DFT results

Formula, Symmetry, Case, Theory, Largest host-atom relaxation distance [angstrom]
InGa5Sc2N8, P-42m, "neutral O interstitial, 32-atom cell", PBEsol, 0.616
C16 Zr₂Fe, -, "neutral iron interstitial, 24 atoms/cell", PBEsol, 0.283